First-principles data

Compound; Theory; Remark; Thermochemical threshold at 0 K [eV]
gas-phase reaction e + RhO → O⁺ + Rh + 2e; r2SCAN-D4//ωB97X-D3(BJ); "not checked against measurements; a ground state's spin is unsure; an atom's spin-orbit lowering may be too small"; 18.10